Hf3Ti2C2N3 (R-3m, no. 166) was studied in MVS, where its D(E) averaged from about 0.4 eV below to about 0.4 eV above EF equals 0.286 states/eV per atom.
Within BEEF-vdW, Sb3Se4 (R-3m, no. 166) is found to have a D(E) averaged from about 0.4 eV below to about 0.4 eV above EF of 0.411 states/eV per atom.